{"formula": "amorphous Al₂O₃ surface with an OH density of 7.2 nm⁻²", "case": "reaction C8H17S* → C8H16 + SH* at a full inhibitor layer of 1-octanethiol (bound by OctSH + OH* → C8H17S* + H2O; 4.5 per nm²), supercell area of 1.11 nm²", "xc": "transition-state theory on ωB97M-V//r2SCAN+rVV10", "remark": "r2SCAN+rVV10 missed its lab check on layers' densities and losses; one patch of a glass that a learned potential made; the slab has a lower form; with estimated vibrations", "log10 k_fwd (k_fwd in s⁻¹) at 250 °C": -7.8}
{"formula": "amorphous gallium-zinc oxide (1:2 Ga:Zn)", "case": "Zn atom (bonded to 4 O; 2.86 Å from the defect) at interstitial H (charge -1; as H on metal; nearest metals Zn at 1.6 Å, Zn at 1.7 Å, Zn at 2.9 Å, Ga at 3.0 Å and Zn at 3.2 Å)", "xc": "HSE06 on r2SCAN geometries", "remark": "such values missed their lab check; a learned potential made the glass; usually not the lowest form at this charge", "⁶⁷Zn quadrupolar coupling constant C_Q [MHz]": 32.6}
{"formula": "amorphous SiO₂ surface with an OH density of 4.1 nm⁻²", "case": "reaction C6H4N3* + H* → benzotriazole at a full inhibitor layer of benzotriazole (bound by benzotriazole + OH* → C6H4N3* + H2O; 2.1 per nm²), supercell area of 1.45 nm²", "xc": "r2SCAN+rVV10", "remark": "one patch of a glass that a learned potential made; the saddle covers only part of the step; the slab has a lower form", "qB(reacting Si, TS) from Bader charge analysis [e]": 3.30, "qB(reacting O, TS) from Bader charge analysis [e]": -1.53, "qB(reacting H, TS) from Bader charge analysis [e]": 0.60}
{"formula": "wz-GaN with Ti and compensating vacancies on 12.5% and 4.17% of the cation lattice sites, respectively", "case": "stress-free, Ga₄₀Ti₆N₄₈ SQS supercell, one configuration", "xc": "HSE06", "remark": "not checked against measurements", "lattice parameter a [Å]": 3.203, "lattice constant c [Å]": 5.172}
{"formula": "c-Si", "case": "Y in an interstitial position, total magnetic moment 2 μB for q = +1 and 3 μB for q = 0", "xc": "HSE06", "remark": "the spin is unsure; from an extrapolated curve; such barriers missed their lab check, and real ones can be far lower", "classical electron capture barrier at charge +1 from the configuration coordinate diagram [eV]": 0.15}
{"formula": "gas-phase reaction BF3(NHMe2) → BF3 + HNMe2", "xc": "ωB97M-V//PBE0-D3(BJ)", "remark": "this method missed its lab check", "bond dissociation enthalpy (BDE) at 298 K [kJ/mol]": 118.4, "ΔG_rxn at 298 K and 1 bar [kJ/mol]": 68, "ΔG_rxn at 500 K and 1 bar [kJ/mol]": 34, "ΔG_rxn at 700 K and 1 bar [kJ/mol]": 0.0}
{"formula": "[Ti(C₄H₃O₆)(OH)₂(H₂O)]- in aqueous media", "case": "distorted octahedral, singlet, ligand bound by 1 alcohol O and 2 carboxyl O, protonated at alcohol O; ligand, in any protonation state: L-tartrate", "xc": "B3LYP-D4/C-PCM with no outer waters", "bond length from Ti to the ligand's alcohol O [Å]": 1.863, "minimum Ti–O_carboxyl bond distance [Å]": 2.104, "greatest interatomic distance between titanium and a carboxyl oxygen bonded to it [Å]": 2.120, "shortest bond distance r(Ti–OH) [Å]": 1.837, "longest Ti–O(hydroxo) distance [Å]": 1.842, "titanium–water bond length [Å]": 2.154}
{"formula": "near-interface Si dangling bond with two Si neighbours and one O neighbour in La:HfO₂/SiO₂/Si(001)", "case": "0.5 Å below the upper SiO₂/Si(001) interface (interface 1), in the Si", "xc": "HSE06", "remark": "one site in one model", "spin-only total magnetic moment of the supercell, charge state 0 [Bohr magnetons]": 1, "shortest bond distance from the Si atom, to a neighbouring O, charge state 0 [Å]": 1.656, "IAO partial charge on Si (charge state 0) [e]": 0.53, "largest Hirshfeld-projected spin on any one atom, an Si atom, charge state 0 [Bohr magnetons]": 0.59}
{"formula": "polar o-phase of HfO₂ (Pca2_1) with Si substituting 6.25% of the cations and 3.12% of the O sites left vacant without charge compensation", "case": "zero pressure, single Hf₃₀Si₂O₆₂ SQS realization, uniform (no nucleation or domain walls) switching via Pbcm with through-plane O displacement past the cations", "xc": "r2SCAN+rVV10", "saddle-point volume per cation site [Å3]": 31.95, "theoretical bandgap energy (at the transition state) [eV]": 1.2}
{"formula": "gas-phase reaction WCl5(NCO) → WCl5 + NCO", "xc": "a collision-limit estimate on CCSD(T)//PBE0-D3(BJ)", "remark": "not checked against measurements; spin-orbit coupling is treated only roughly", "log10 of an upper bound on the high-pressure rate constant in s⁻¹ at 200 °C": -7.5, "log10 of an upper bound on the high-pressure rate constant in s⁻¹ at 300 °C": -2.9, "log10 of an upper bound on the high-pressure rate constant in s⁻¹ at 400 °C": 0.4}
{"formula": "layered hexagonal (held flat) Al0.67Sc0.33N with Y on 16.7% of the cation sites", "case": "stress-free, one quasi-random Al24Sc16Y8N48 cell", "xc": "r2SCAN", "remark": "not checked against measurements", "lattice parameter a [Å]": 3.542, "lattice constant c [Å]": 4.490}
{"formula": "the gas-phase dissociative electron attachment e⁻ + Ge(OH)(dmap) → Ge(dmap) + OH⁻", "case": "dmap: 1-dimethylamino-2-propoxo", "xc": "PBE0-D3(BJ)//ωB97X-D3(BJ)", "remark": "not checked against measurements", "thermochemical threshold at 0 K [eV]": 2.65}
{"formula": "gaseous Ru(EtCp)Me(CO)2", "case": "name: dicarbonyl(ethylcyclopentadienyl)(methyl)ruthenium", "xc": "ωB97M-V//ωB97X-D3(BJ)", "contribution of carbon 2p atomic orbitals to the molecular orbital holding the excess electron in the relaxed anion [%]": 45, "contribution of ruthenium 4d atomic orbitals to the molecular orbital holding the excess electron in the relaxed anion [%]": 26, "contribution of oxygen 2p atomic orbitals to the molecular orbital holding the excess electron in the relaxed anion [%]": 15, "contribution of carbon 2s atomic orbitals to the molecular orbital holding the excess electron in the relaxed anion [%]": 9, "fraction of the relaxed anion's excess-electron orbital outside the occupied free-atom shells [%]": 5, "r_rms (added-electron orbital, anion at its optimized geometry) [Å]": 2.2}
{"formula": "reaction Al(CH3CH(CH2)CH3)(dmap)* → Al(CH3CH(CH2)CH3)* + dmap* on Al-terminated θ-CuAl2(001)", "case": "dmap: 1-dimethylamino-2-propoxide", "xc": "r2SCAN+rVV10//rev-vdW-DF2", "remark": "this method puts whole depositions too far uphill", "reaction energy for separately adsorbed reactants and products [eV]": 0.03}
{"formula": "low-density amorphous InGaZnO₄ (5.24 g/cm³)", "case": "O atom (bonded to 3 Zn; 2.98 Å from the defect) at an O vacancy (charge 0; the missing O was bonded to 1 In, 1 Ga and 1 Zn; nearest metals Ga at 1.5 Å, Zn at 1.7 Å, In at 2.3 Å, Zn at 3.0 Å and Zn at 3.2 Å)", "xc": "r2SCAN", "remark": "such values missed their lab check; a learned potential made the glass; the structure isn't a minimum in HSE06; the sign means little, as η is near 1", "electric quadrupole coupling constant C_Q of the O-17 nucleus [MHz]": 3.19, "η (EFG)": 0.97}
{"formula": "clean Cu(111) vs. SiOCH modelled as methylated a-SiO₂ with 2.8 Si-CH₃/nm² and 1.4 OH/nm²", "case": "initial uptake of bis(ethylcyclopentadienyl)ruthenium after the inhibitor butylphosphonic acid (100 Pa; a layer with a one-molecule gap in each cell wherever it stays, which leaves SiOCH with none), p_precursor = 10 Pa", "xc": "transition-state theory on rev-vdW-DF2//r2SCAN+rVV10 (no better than guessing on published processes)", "remark": "this method missed its lab check on sticking probabilities; first steps on ideal surfaces, not a film's selectivity; one patch of a glass that a learned potential made; the slab may have a lower form; this approach missed its lab check on selectivity; uptake on Cu(111) is rough; uptake on SiOCH may be too high", "log10 of the relative uptake rate on Cu(111) versus SiOCH at 250 °C": -10.1, "log10 of the relative uptake rate on Cu(111) versus SiOCH at 350 °C": -9.0}
{"formula": "3-layer stack of InSe in AbbA BccB AbbA stacking", "case": "registry given bottom first, anions in caps", "xc": "rev-vdW-DF2", "remark": "not checked against measurements", "vdW gap d_vdW between layers 1 and 2 from the bottom (atomic plane to atomic plane) [Å]": 3.007, "vdW gap d_vdW between layers 2 and 3 from the bottom (atomic plane to atomic plane) [Å]": 3.007}
{"formula": "gas-phase dissociation TiF4(PMe3) → TiF3(PMe3) + F", "xc": "r2SCAN-D4//ωB97X-D3(BJ)", "remark": "not checked against measurements", "BDE(0 K) [eV]": 5.71}
{"formula": "gas-phase dissociation ZnEt2(PMe3) → ZnEt2 + PMe3", "xc": "B2GP-PLYP-D3(BJ)//ωB97X-D3(BJ)", "remark": "not checked against measurements", "BDE(0 K) [eV]": 0.38}
{"formula": "amorphous Si₃N₄ with 4.3×10¹⁴ cm⁻² NH₂ and 4.3×10¹⁴ cm⁻² NH", "case": "reaction [C2F3O2]* + Hf(NMe2)4 → NMe2* + [C2F3O2]Hf(NMe2)3 (Hf(NMe2)4 = tetrakis(dimethylamido)hafnium) at a full inhibitor layer of CF3COOH (bound by CF3COOH + NH2* → C2O2F3* + NH3; 3.4 per nm²), less one molecule per cell,, supercell area of 1.16 nm²", "xc": "rev-vdW-DF2//r2SCAN+rVV10", "remark": "not checked against measurements; its edge-sharing tetrahedra may be unusually reactive; one patch of a glass that a learned potential made; the slab has a lower form", "final-state energy with products adsorbed, relative to reactants at infinite separation [eV]": -1.26, "overall energy change of reaction from isolated reactants to isolated products [eV]": -0.83}
{"formula": "orthorhombic LiLaGe₂", "sg": "No. 62", "case": "r²SCAN geometry, b < a < c setting", "xc": "r2SCAN+SOC", "vF (Fermi-surface average) [×10⁵ m/s]": 3.93}
{"formula": "interstitial B inside the layer in free-standing monolayer 2H-MoSe2", "xc": "rev-vdW-DF2", "thermodynamically stable charge state with the Fermi level at mid-gap [e]": 0.00}
{"formula": "SiIOH(a) → OH(a) + SiI(a) at the Si-terminated Mo₃Si(110) surface", "xc": "rev-vdW-DF2", "remark": "not checked against measurements", "reaction energy for separately adsorbed reactants and products [eV]": 0.32}
{"formula": "Ir(111)-(2×2)-O (θ = 1/4, fcc sites)", "case": "reacted F2 (split into 2 × F (on Ir)), adsorption density 0.98 nm⁻²", "xc": "r2SCAN on r2SCAN+rVV10 geometries", "remark": "other products may be lower", "surface work function in the presence of the adsorbate [eV]": 6.50}